DFT results

| compound | space group | theory | E$_f$ [eV atom⁻¹] |
|---|---|---|---|
| Mg2Mo3O8 | P63mc | r²SCANh | -2.4 |
| ScSb$_3$Te$_6$ | R-3m | r²SCAN+rVV10 | -0.4 |
| La$_2$Pt$_3$Ge | Pmm2 | DFT (r2SCAN) | -1.2 |
| Na$_6$ZnO$_4$ | P6$_3$mc | hybrid DFT (HSE06) | -1.3 |
| ordered Cd$_{0.8}$Zn$_{0.2}$S | R3m | HSE06+D3 | -0.8 |
| MgCd4S5 | I-4 | r²SCAN+rVV10 | -1.0 |
| Ti$_5$NbC$_3$ | C2/m | DFT (r2SCAN) | -0.7 |
| MgCr2Se4 | C2/m | DFT (r2SCAN) | -1.0 |